Q: What does r²SCAN give for the (103) surface of HfCu2Si2 (I4/mmm)?
A: The r²SCAN adsorption energy E_ads of molecularly adsorbed NH3 is -1.21 eV.

Task: estimate the r²SCAN result for the (102) surface plane of LaCuAs2 (P4/nmm, no. 129).
Answer: r²SCAN adsorption energy E_ads of molecularly adsorbed NH3 -0.87 eV

Q: What does r²SCAN give for the (110) surface of Tm3Cu4Ge4 (Immm)?
A: The r²SCAN adsorption energy E_ads of molecularly adsorbed NH3 is -1.23 eV.

Task: estimate the r²SCAN result for the (121) surface plane of La3Cu4Ge4 (Immm, no. 71).
Answer: r²SCAN adsorption energy E_ads of molecularly adsorbed NH3 -0.89 eV